DFT results

Within DFT (r2SCAN), S substituting for Te in Pd3Te4 (Fd-3m) (12.5% S) is found to have a lattice constant a of 11.10 Å, a mean distance from the doped site to its 4 nearest neighbours of 2.472 Å and a change in volume per atom of -4.039 %.